antiperovskite Lu3AlC, fixed Lu3TlC cell by DFT (r2SCAN) -> lowest optical phonon at the zone centre (negative if imaginary) 89.28 cm⁻¹
Ti2CoPd2Si4 (space group P-3m1) by DFT (PBEsol) -> lowest optical phonon at the zone centre (negative if imaginary) 58.09 cm⁻¹